DFT results

Formula; Symmetry; Theory; Result; experiment
Na2MgZnF6; P21/c; r2SCAN meta-GGA; atomic volume 11 Å3/atom; -
TiZnInGa; Pmmm; r2SCAN meta-GGA; "elastic stiffness C11 193 GPa; elastic stiffness C12 60.4 GPa; elastic stiffness C13 62.6 GPa; elastic stiffness C22 192 GPa; elastic stiffness C23 57.5 GPa; elastic stiffness C33 191 GPa"; -
AlPO4·2H2O; P21/c; r²SCAN shifted to the HSE06 gap; "static refractive index n(0) 1.55; high-frequency dielectric constant 2.40; refractive index at 589 nm 1.56; birefringence in the long-wavelength limit 0.032; birefringence Δn at 589 nm 0.032; V-number 96"; "refractive index 1.582 (metavariscite, single crystal, at 589 nm, greatest principal value); AlPO4(H2O)2 (variscite, Pbca): size of the birefringence 0.031 (at 589 nm)"
Hf3PdC; Cmcm; r2SCAN meta-GGA; "ħω_p (intraband, unscreened) 2.72 eV; minimum principal-axis bare plasma energy ħω_p,min 1.83 eV; lowest plasmon frequency 15.65 eV; quasi-static Q_LSPR (−ε1/ε2) at 633 nm 0.14; solar absorptance at zero transmittance 44 %; light transmittance τv of a 10 nm layer 30 %"; -